| formula | symmetry | functional | remark | energy of mixing from Sr4MgZn3 and Ca4MgZn3 in the I4/mmm structure [meV/atom] |
|---|---|---|---|---|
| Sr7CaMg2Zn6 | Fmm2 | WC | doubtful: it includes the strain energy of another functional's geometry | 3.768 |